Computed values

[DFT-PBE] WMoS2Se2, sheet, +0.8% biaxial strain in its plane: valence band maximum below the vacuum level = 5.52 eV
[DFT-PBE] RuAu4 (space group R-3m), -0.75% biaxial strain in the (0001) plane: net magnetic moment μ = 0.19 μB/atom